First-principles data

Compound; System; Functional; Remark; Result
HCHO(a) → CH₂(a) + O(a) on NiSi(111)-Ni/Si; -; r2SCAN+rVV10//rev-vdW-DF2; not checked against measurements; ΔE_rxn (species adsorbed separately) -1.28 eV
CH₃O* dissociation to HCHO* and H* on Mo/Si-terminated t-MoSi₂(110); -; r2SCAN+rVV10//rev-vdW-DF2; not checked against measurements; ΔE_rxn (species adsorbed separately) -0.12 eV
elementary step CH₃CC* + * → CH₂CC* + H* on θ-CuAl₂(001) with Al termination; -; RPBE//rev-vdW-DF2; "not checked against measurements; the surface itself rearranges"; ΔE_rxn (species adsorbed separately) 0.15 eV
loss of one O atom from adsorbed CH₃CCHC(C)O to the Mo(321) surface, leaving CH₃CCHCC* and O*; -; RPBE//rev-vdW-DF2; not checked against measurements; ΔE_rxn (species adsorbed separately) -1.59 eV
hydrogenated amorphous silicon carbonitride (SiCN:H) with 39% H (modelled as Si36N22C28H54); reaction Si-H + H2S → Si-SH + H2 of one molecule with one Si-H bond, at one 1.49 Å bond picked as typical, with the attacked Si bonded to H at 1.49, N at 1.74, N at 1.75 and C at 1.88 Å, and the leaving H to 1 Si; r2SCAN+rVV10; "this method missed its lab check on reaction energies; the glass is a bond-switching model"; E_products − E_reactants (free molecule and empty glass as reactants, byproduct removed to the gas phase) -0.39 eV
4H-SiC(0001̄) with H on all other sites; "reaction SiH2(g) → SiH2* (addition to dangling bonds; the Si atom bridges the two sites) at two neighbouring top atoms (bare C and bare C), 0.98 nm² simulation cell"; HSE06-D3(BJ)//r2SCAN+rVV10; "not checked against measurements; a structure isn't fully relaxed"; reaction energy from separated reactants to product -5.46 eV
the reaction Ti(CH3CH(CH3)O)3(CH3C(CH3)O)* → Ti(CH3CH(CH3)O)3* + CH3C(CH3)O* on Al-terminated γ-TiAl(110); -; r2SCAN+rVV10//rev-vdW-DF2; "this method puts whole depositions too far uphill; the slab's lower magnetic state isn't used"; ΔE_rxn (species adsorbed separately) 0.16 eV
bare Ru(0001); "reaction [C3H8N]* + HfCp(NMe2)3 → NMe2* + [C3H8N]Hf(C5H5)(NMe2)2* (HfCp(NMe2)3 = (cyclopentadienyl)tris(dimethylamido)hafnium) at a full inhibitor layer of trimethylamine (bound by NMe3 → C3H8N* + ½ H2; 3.2 per nm²), 1.57 nm² cell"; rev-vdW-DF2//r2SCAN+rVV10; not checked against measurements; energy of the adsorbed products relative to the separated reactants 0.87 eV
amorphous Si3N4 with 4.3 NH2 and 4.3 NH per nm²; reaction N-H* + SiH3(NiPr2) → N-SiH3* + HNiPr2 (SiH3(NiPr2) = (diisopropylamino)silane), 1.16 nm² cell; HSE06-D3(BJ)//r2SCAN+rVV10; "not checked against measurements; its edge-sharing tetrahedra may be unusually reactive; one patch of a glass that a learned potential made; the slab has a lower form"; "energy of the adsorbed products relative to the separated reactants -1.07 eV; reaction energy including product desorption, relative to the separated reactants -0.60 eV; reaction energy for desorption of the gaseous product 0.47 eV"
reaction Ir(CH3C(O)CHC(CH2)O)(acac)* → Ir(acac)* + CH3C(O)CHC(CH2)O* on Al/Ir-terminated IrAl(110); acac: acetylacetonate; rev-vdW-DF2; this method puts whole depositions too far uphill; ΔE_rxn (species adsorbed separately) -0.12 eV
(100) surface of β-ZrF₄; ligand transfer F* + SiCl4 → Cl* + SiFCl3, which hands Cl to a top Zr atom (originally bonded to 6 F), in-plane supercell area: 1.54 nm2; RPBE//r2SCAN+rVV10; "not checked against measurements; the product has a lower form"; "reaction energy at infinite separation of both reactants and products 0.32 eV; desorption energy of the gaseous reaction product -0.38 eV"
amorphous Al2O3 with 7.2 OH per nm²; "reaction [C6H6N]* + GaMe3 → Me* + [C6H6N]GaMe2 (GaMe3 = trimethylgallium) at a full inhibitor layer of aniline (bound by aniline + OH* → C6H6N* + H2O; 4.5 per nm²), 1.11 nm² cell"; optB88-vdW//r2SCAN+rVV10; "not checked against measurements; one patch of a glass that a learned potential made; the slab has a lower form"; reaction energy including product desorption, relative to the separated reactants 2.27 eV
the reaction Rh(CH2CHCH2)(CO)2* → Rh(CH2CHCH2)(CO)* + CO* on Rh(211); -; rev-vdW-DF2; this method puts whole depositions too far uphill; ΔE_rxn (species adsorbed separately) -0.39 eV
loss of one Cl atom from adsorbed BCl₃ to the Ir(111) surface, leaving BCl₂* and Cl*; -; RPBE//rev-vdW-DF2; not checked against measurements; ΔE_rxn (species adsorbed separately) -0.44 eV
CHCHCHCHC* → CHCHCH* + CHC* step on the Si-terminated PtSi(011) surface, indexed with b < a < c; -; rev-vdW-DF2; "not checked against measurements; the surface itself rearranges"; ΔE_rxn (species adsorbed separately) 0.41 eV
bare (111) face of copper; "reaction [CH2O3S]H* + RuO4 → [CH2O3S]ORuO2(OH)* at a full inhibitor layer of methanesulfonic acid (bound by MeSO3H → CH3SO3* + ½ H2; 5.4 per nm²), 1.48 nm² periodic slab model"; optB88-vdW//r2SCAN+rVV10; "not checked against measurements; the reference layer relaxed to a lower form"; energy of the adsorbed products relative to the separated reactants -0.98 eV
amorphous HfO2 with 6.7 OH per nm²; "reaction HfCl4 → HfCl3* + Cl* at a full inhibitor layer of trimethoxy(phenyl)silane (bound by SiPh(OMe)3 + H* → SiC8H11O2* + CH4O; 2.5 per nm²), 1.19 nm² cell"; HSE06-D3(BJ)//r2SCAN+rVV10; "not checked against measurements; one patch of a glass that a learned potential made"; energy of the adsorbed products relative to the separated reactants 0.47 eV
reaction Zr(N(CH3)2)2(Cp)* → Zr(N(CH3)2)2* + (Cp)* on Si-terminated ZrSi2(021) (axes c < a < b); -; rev-vdW-DF2; this method puts whole depositions too far uphill; ΔE_rxn (species adsorbed separately) 0.69 eV
clean TiN (100) facet; "reaction [C4H9S]* + Mo(PhEt)2 → [C4H9S]Mo(PhEt)* + PhEt (Mo(PhEt)2 = bis(ethylbenzene)molybdenum) at a full inhibitor layer of butanethiol (bound by BuSH → C4H9S* + ½ H2; 5.6 per nm²), less one molecule per cell,, 1.78 nm² periodic slab model"; optB88-vdW//r2SCAN+rVV10; "not checked against measurements; a product has no bond to the surface, and might desorb; a structure isn't fully relaxed; the reference layer relaxed to a lower form"; reaction energy including product desorption, relative to the separated reactants 1.33 eV
otherwise clean Si(001)-2×1, with one As atom just under the site; reaction Cl* + H* → HCl(g) (recombinative desorption) at the two atoms of one dimer (Si-Cl and Si-H), 2.36 nm² cell; HSE06-D3(BJ)//r2SCAN+rVV10; "not checked against measurements; its electronic state is in doubt"; reaction energy with products at infinite separation 2.94 eV
SiH₂CH₃(a) → CH₃(a) + SiH₂(a) at the Si-terminated TaSi₂(101̄2) surface; -; rev-vdW-DF2; not checked against measurements; ΔE_rxn (species adsorbed separately) 0.00 eV
amorphous WO3 with 4.1 OH per nm² (a model of tungsten's native oxide); "reaction [C4H12NSi]H* + MoCl5 → [C4H12NSi]MoCl4* + HCl at a full inhibitor layer of bis(dimethylamino)dimethylsilane (bound by SiMe2(NMe2)2 + 2 H* → SiC4H13N* + C2H7N; 2.0 per nm²), less one molecule per cell,, 1.46 nm² cell"; HSE06-D3(BJ)//r2SCAN+rVV10; "not checked against measurements; one patch of a glass that a learned potential made"; "energy of the adsorbed products relative to the separated reactants 0.90 eV; reaction energy including product desorption, relative to the separated reactants 1.50 eV"
reaction Ni(cyclo[C(CHCH3)CHCHCHCH])(EtCp)* → Ni(EtCp)* + cyclo[C(CHCH3)CHCHCHCH]* on Si-terminated NiSi2(111); -; optB88-vdW//rev-vdW-DF2; this method puts whole depositions too far uphill; ΔE_rxn (species adsorbed separately) -1.84 eV
bare (110) face of tantalum; reaction aniline → NHPh* + H* (by N-H scission), 1.23 nm² periodic slab model; rev-vdW-DF2//r2SCAN+rVV10; not checked against measurements; ΔEr for forming the adsorbed products from the non-interacting reactants, with the surface annealed -4.36 eV
cleavage of fluorine from surface-bound CH₃F, with CH₃ and F both staying adsorbed, on Al₃Ti(110) terminated by aluminum; -; rev-vdW-DF2; not checked against measurements; ΔE_rxn (species adsorbed separately) -1.85 eV
reaction Al(Me-amd)(CH3)2* → Al(Me-amd)(CH3)* + CH3* on Ni(111); Me-amd: N,N'-dimethylacetamidinate; RPBE//rev-vdW-DF2; this method puts whole depositions too far uphill; ΔE_rxn (species adsorbed separately) -0.12 eV
cleavage of bromine from surface-bound AlH(CH₃)₂Br, with AlH(CH₃)₂ and Br both staying adsorbed, on Al₃Ta(110) terminated by aluminum; -; rev-vdW-DF2; this method puts whole depositions too far uphill; ΔE_rxn (species adsorbed separately) -0.27 eV
elementary step Al(acac)(CH₃CH(CH₂)CH₃)2* → Al(acac)(CH₃CH(CH₂)CH₃)* + CH₃CH(CH₂)CH₃* over RhAl(110) with mixed Al/Rh termination; acac: acetylacetonate; optB88-vdW//rev-vdW-DF2; this method puts whole depositions too far uphill; ΔE_rxn (species adsorbed separately) -0.42 eV
Si0.5Ge0.5(100)-(2×1), with one H on each dimer atom; reaction Si-H* + Hf(NMe2)4 → Si-Hf(NMe2)3* + HNMe2 (Hf(NMe2)4 = tetrakis(dimethylamido)hafnium), 1.22 nm² cell; ωB97M-V//r2SCAN+rVV10; "not checked against measurements; one random arrangement of the alloy"; "energy of the adsorbed products relative to the separated reactants -0.81 eV; reaction energy including product desorption, relative to the separated reactants -0.24 eV; reaction energy for desorption of the gaseous product 0.57 eV"
Ge(100)-(2×1), with one Cl on each dimer atom; etch step (*Ge)2(*GeCl)GeCl + H(g) → (*Ge)(*GeCl)GeHCl + *Ge• (H• breaking the Ge-Ge back bond), 1.28 nm² cell; RPBE//r2SCAN+rVV10; "not checked against measurements; its electronic state is in doubt"; reaction energy relative to the separated reactants -0.80 eV
Si(100)-(2×1), with one Cl on each dimer atom; "etch step (*Si)2SiCl2 → the surface without it + SiCl2(g) (SiCl2 leaving; once the site has reacted with 1 HCl), 1.18 nm² cell"; HSE06-D3(BJ)//r2SCAN+rVV10; "not checked against measurements; includes the strain of a crowded layer"; reaction energy to the adsorbed products, before desorption 2.33 eV
reaction IrCl3* + Si* → IrCl2* + SiCl* on Si-terminated IrSi(011) (axes b < a < c); -; optB88-vdW//rev-vdW-DF2; "this method puts whole depositions too far uphill; a bond is so stretched that an adsorbate may be little more than its pieces"; ΔE_rxn (species adsorbed separately) -0.68 eV